Calculated properties

Calculations on Li3NpS4 (space group Fmmm, #69) with MACE-MPA-0 (machine-learned potential) yield a volume of 18.7 Å³/atom.
Calculations on SbSc2Sn (space group Cmcm, #63) with DFT-r2SCAN yield a calculated band gap of 0.00 eV.
Calculations on AlCoCuRu (space group P4mm, #99) (shear strain of +3% between the [001] and [110] directions) with vdW-DF yield a net moment of 0.34 μB/atom.
With DFT-r2SCAN, we obtain for Cu2O4PdPt (space group P2/m, #10) (under uniaxial strain of -2% in the [001] direction) a density of states within about 0.2 eV of the Fermi level of 0.696 states/eV per atom and a uniaxial stress, positive in tension of -4.213 GPa.
With r²SCAN+D3(BJ)-ATM, we obtain for Br2C6F4 (space group P21/c, #14) an energy of formation of -0.65 eV/atom.
Calculations on C2Nb3 (space group P4/mbm, #127) with r²SCAN+SOC yield an energy of formation of -0.29 eV/atom.
Calculations on BrCsF6 (space group R-3m, #166) with DFT-HSE06 yield a density of 3.407 g/cm³, a mean distance to the nearest neighbour of 2.048 Å, a lattice constant a of 5.863 Å, a lattice constant c of 16.05 Å and a mean distance from the Br site to its 6 nearest neighbours of 1.863 Å.
With DFT-PBEsol, we obtain for Al2Co2FePtTi2 (space group P-4m2, #115) a density of states within about 0.2 eV of the Fermi level of 0.506 states/eV per atom, a spin polarisation near the Fermi level of 32.59 % and a largest spin moment on one atom of 0.834 μB.
Calculations on C2Cl4N3P (space group Cmcm, #63) (under uniaxial strain of -3% in the [001] direction) with HSE06+D3 (remark: doubtful) yield a mean electron mass of 3.70 m_e.
Calculations on Ge9Pb (space group I-4m2, #119) with optPBE-vdW yield a density of states within about 0.2 eV of the Fermi level of 0.081 states/eV per atom.
With DFT-r2SCAN, we obtain for BiLi3Se4 (space group I-42m, #121) an energy of formation of -0.82 eV/atom.
With DFT-r2SCAN, we obtain for Ba2FeO6Pt (space group Fm-3m, #225) (+1.6% (110) biaxial strain, out-of-plane dimension fixed) a net moment of 0.60 μB/atom.
With DFT-HSE06, we obtain for CaNi2Pb6Pd2 (space group Amm2, #38) (remark: doubtful: it includes the strain energy of another functional's geometry) an energy of formation of -0.18 eV/atom.
With DFT-r2SCAN, we obtain for Co2GaHf2InIr2 (space group P-4m2, #115) ((001) biaxial strain, ε = -2%) a strain normal to the (001) plane of 1.902 %.
Calculations on B2MoV (space group Amm2, #38) with DFT-r2SCAN yield an energy of formation of -0.73 eV/atom.
Calculations on Al4Co2Pt (space group R-3m, #166) with RPA@r²SCAN yield an energy of formation of -0.59 eV/atom.
Calculations on AgCo2Nb (space group P4/mmm, #123) (P4/mmm ordering, 67% unlike pairs) with AM05 (remark: doubtful: it includes the strain energy of another functional's geometry) yield an energy relative to the Fm-3m order of -2.695 meV/atom.
With HISS, we obtain for C10H6As4S4 (space group Fmmm, #69) a calculated band gap of 0.69 eV.
Calculations on Hf2InTe4 (space group P2/m, #10) (under uniaxial strain of +2% in the [010] direction) with DFT-r2SCAN yield a volume of 34.2 Å³/atom.
Calculations on CaCoS6Sr2 (space group P21/c, #14) with DFT-PBEsol yield a net moment of 0.09 μB/atom.
With optB88-vdW, we obtain for C2N2TaW3 (space group Cm, #8) (under uniaxial strain of -0.8% in the [001] direction) a density of states within about 0.2 eV of the Fermi level of 0.221 states/eV per atom.
Calculations on Ru6SnZn5 (space group Cmmm, #65) (with the lattice vectors of Ru6Al5Sn) with DFT-PBEsol yield a net moment of 0.16 μB/atom.
Calculations on Al5NAs2Sb2 (space group Cm) with MS-B86bl yield a volume of 23.5 Å³/atom.
With DFT-PBEsol, we obtain for wurtzite-stannite Cu2MgS4Si ((001) biaxial strain, ε = -1%) a mean electron mass of 0.23 m_e.